According to PBEsol, Mn2FePtNiPd7 [Cm, No. 8] has a formation energy per atom of -0.15 eV per atom.
At the LDA level, the (1 1 0) facet of VW2GeSi5 [I4mm, No. 107] (6.8 Å slab) (remark: doubtful: it includes the strain energy of another functional's geometry) shows an E_surf of 2.55 J/m².
At the HSE06 level, the (0 1 0) facet of Sc3RhGaAl2Sn2 [Amm2, No. 38] (12.0 Å slab) shows a density of states within about 0.2 eV of the Fermi energy of 0.315 states/eV per atom.
At the HSE06 level, a substitutional Ta impurity at the Hf site (Ta_Hf) (6-fold site) in Hf2Rh [Fd-3m, No. 227] (1 out of 16) shows a substitution energy of 0.54 eV.
At the PBEsol level, the (0 0 1) facet of TiGaAl [I41/amd, No. 141] (12.0 Å slab) shows an E_surf of 1.79 J/m².
According to r2SCAN-L, a substitutional Y impurity at the Ta site (Y_Ta) in Ta4N5 [I4/m, No. 87] (1 out of 16) (remark: doubtful: it includes the strain energy of another functional's geometry) has a substitution energy of -0.60 eV.
According to MACE-MPA-0 (machine-learned potential), La3AuAg3 [Imm2, No. 44] has a shear modulus (VRH average) of 12.23 GPa, a Hill Young's modulus EH of 33.81 GPa, a Hill-averaged Poisson ratio of 0.382, a speed of sound (longitudinal, polycrystalline) of 2.802 km/s, a shear sound speed (polycrystalline) of 1.224 km/s and a Debye characteristic temperature from elastic data of 136.8 K.
According to LDA, Zr2Pt3Si4 [Cmce] (remark: doubtful: it includes the strain energy of another functional's geometry) has a formation energy per atom of -0.95 eV per atom.
According to revTPSS, SrAg2SeTe [P3m1, No. 156] (remark: doubtful: it includes the strain energy of another functional's geometry) has a formation energy per atom of -0.76 eV per atom.
At the rVV10 level, a substitutional Nb impurity at the Mo site (Nb_Mo) in MoPt2Cu [P4/mmm, No. 123] (1 out of 8) (remark: doubtful: it includes the strain energy of another functional's geometry) shows a substitution energy of -0.90 eV.
According to r2SCAN, the (11-20) facet of MgPb3S4 [R-3m, No. 166] (4.0 Å slab) has an ionization potential of 5.31 eV.
At the r2SCAN level, the (110) surface of CuBO2 [I-42d] (6.1 Å film) shows a calculated bandgap of 1.96 eV.
At the r2SCAN+SOC level, Al substituting for Pt in Sc3Ru2Pt [P-3m1] (1 in 6) shows a density of states within about 0.4 eV of the Fermi energy of 0.380 states/eV per atom.
At the HSE06 level, a neutral H interstitial in RhNi4CuAl6 [Amm2] (24-atom cell) shows a density of states within about 0.4 eV of the Fermi energy of 0.258 states/eV per atom.
According to LDA, a neutral Zr vacancy (V_Zr) (site 2 of 3) in Zr3S4Te2 [P3m1, No. 156] (36-atom cell, μi = μi(pure element)) (remark: doubtful: it includes the strain energy of another functional's geometry) has a defect formation enthalpy ΔHf of 5.32 eV.
According to HSE06, Ag substituting for Zn (site 1 of 3) in ZnSe [R3m] (1 in 12) (remark: doubtful: it includes the strain energy of another functional's geometry) has a substitution energy of 2.43 eV.
At the HSE06 level, NbMo3Se4Te4 [P3m1] shows a density of states within about 0.4 eV of the Fermi energy of 0.257 states/eV per atom.
According to PBEsol+D3, CsCO3 [R-3c, No. 167] (remark: doubtful: it includes the strain energy of another functional's geometry) has a formation energy per atom of -1.48 eV per atom.
At the r2SCAN level, MgIrZn2 [I4/mmm, No. 139] shows an atomic volume of 14.3 Å³ per atom.
According to r2SCAN+SOC, a substitutional Mo impurity at the Cu site (Mo_Cu) in Ba2CuO3 [Immm, No. 71] (1 out of 5) (remark: doubtful: it includes the strain energy of another functional's geometry) has a substitution energy of -1.85 eV.
At the r2SCAN+rVV10 level, PdNi2B [Cmcm, No. 63] shows a formation energy per atom of -0.21 eV per atom.
According to r2SCAN, a neutral Pt vacancy (5-fold site) in BaPt2Ga2 [P4/nmm] (30-atom cell) has an average outward displacement of the defect's nearest neighbors of 0.277 angstrom and a maximum host-atom displacement of 0.286 angstrom.
At the r2SCAN+D3(BJ)+SOC level, a neutral Ag antisite on the Bi site (Ag_Bi) in Cs4Ag2PBi [Amm2, No. 38] (32-atom cell, μi = μi(pure element)) (remark: doubtful: it includes the strain energy of another functional's geometry) shows a defect formation enthalpy ΔHf of 2.69 eV.
According to r2SCAN, a (10-10) film of SrLa2Cu6 (about 13 Å thick ({11-20} on the underlying hexagonal axes)) has a density of states within about 0.2 eV of the Fermi energy of 0.722 states/eV per atom.
At the sX-LDA level, the (10-10) facet of TlBr [P63/mmc, No. 194] (11.6 Å slab) shows a calculated direct band gap of 2.832 eV. As measured, bulk TlBr (CsCl structure, Pm-3m) has a smallest direct gap of 3.02 eV (4.2 K, X6+ to X6-).
According to HSE06, O substituting for N (site 3 of 4) in In3N2P [P1] (1 in 8) has a calculated E_gap (HOMO-LUMO) of 0.000 eV.
At the PBEsol level, Rb2Cd2OSe2 [C2/m, No. 12] shows an electron effective mass of 0.19 m_e.
At the r2SCAN level, Mg5LaAg4 [P4/mmm, No. 123] shows a density of states within about 0.2 eV of the Fermi energy of 0.468 states/eV per atom.
At the PBEsol level, a neutral Zr vacancy (V_Zr) (site 3 of 4) in CaPb3Zr4O12 [P1, No. 1] (40-atom cell, μi = μi(pure element)) shows a defect formation enthalpy ΔHf of 12.38 eV.
At the r2SCAN level, the (1 0 0) facet of V4NiGa [Cmmm, No. 65] (5.9 Å slab) shows an average nearest-neighbor distance of 2.465 angstrom, a slab thickness d between the centres of the outermost atoms of 3.887 angstrom and a minimum interatomic distance of 2.386 angstrom.
According to TM, the (1 0 0) facet of BaAu2InSn [I-4m2, No. 119] (4.6 Å slab) (remark: doubtful) has a density of states within about 0.2 eV of the Fermi energy of 0.614 states/eV per atom.
At the PET-OMat-S (machine-learned potential) level, Be8PO7 [Cm, No. 8] (closely spaced impurity pair) shows a defect–defect interaction energy (negative if attractive) of -4.100 eV.